When FeIn2S4 [I-42m] is calculated with r2SCAN+rVV10, the electron density of states mass is 0.40 m_e, the effective density of conduction states at 300 K is 6.3e+18 per cm³, the distance to the next conduction band of its spin is 0.72 eV, the hole mass is 6.0 m_e, the hole density of states mass is 10 m_e and the effective density of valence states at 300 K is 8.3e+20 per cm³.
When K2GeSe2S [P-1] is calculated with r2SCAN+rVV10, the electron density of states mass is 1.7 m_e, the effective density of conduction states at 300 K is 5.7e+19 per cm³, the distance to the next conduction band is 0.52 eV, the hole mass is 4.2 m_e, the hole density of states mass is 5.6 m_e and the effective density of valence states at 300 K is 3.3e+20 per cm³.
We ran r2SCAN+rVV10 on BaAgBiS3 [P21/m] and found that its electron density of states mass is 0.95 m_e, its effective density of conduction states at 300 K is 2.3e+19 per cm³, its distance to the next conduction band is 0.45 eV, its hole mass is 1.6 m_e, its hole density of states mass is 4.0 m_e and its effective density of valence states at 300 K is 2e+20 per cm³.
When orthorhombic C7H8IN [P2_12_12_1] is calculated with r2SCAN+rVV10, the electron density of states mass is 10 m_e, the effective density of conduction states at 300 K is 8.4e+20 per cm³, the distance to the next conduction band is 0.00 eV, the hole mass is 2.8 m_e, the hole density of states mass is 2.7 m_e and the effective density of valence states at 300 K is 1.1e+20 per cm³.